Computed values

compound & space group & theory & remark & result \\
\hline
Ca₂Au₃Ga₂ & Cmcm & r²SCAN & - & V/N 21 Å³/atom \\
TlSr3NiO6 & C2/c & r2SCAN+U & - & E_form -2.2 eV atom⁻¹ \\
Hg₂InBr & Cmcm & r2SCAN+rVV10 & - & absorption cross section per unit volume of a small sphere in water from 400 to 700 nm 9.4 μm²/μm³; absorption cross section per unit volume of a small sphere in water from 700 to 1350 nm 0.99 μm²/μm³ \\
Y6BiSb3As2 & C2/m & r2SCAN+rVV10 & metallic, and in good metals electrons carry most of the heat & K/μ 1.56; longitudinal sound velocity vL 4.56 km/s; shear wave velocity 2.68 km/s; average sound velocity 2.97 km/s; TD 291 K; minimum phonon thermal conductivity 0.60 W/(m·K) \\
Sr₃IrSn₃ & C2/m & r²SCAN & - & D(EF) with spin-orbit interaction 0.52 per eV per atom \\
Tm₂Au₂In & P4/mbm & r²SCAN & - & Tm 5d PDOS per atom integrated over occupied states 2.2; occupied Tm 5d band center relative to the Fermi level -2.82 eV; Au 5d PDOS per atom integrated over occupied states 9.5; occupied Au 5d band center relative to the Fermi level -5.33 eV; In 5s PDOS per atom integrated over occupied states 1.2; occupied In 5s band center relative to the Fermi level -5.68 eV \\
La₅Sb₃Br & P6₃/mcm & r2SCAN+rVV10 & - & V/N 30 Å³/atom \\
Ni₂IrPdAl₄ & R-3m & r²SCAN & - & bulk resistivity times mean free path along the axis where the product is largest 16.3 ×10⁻¹⁶ Ω m² \\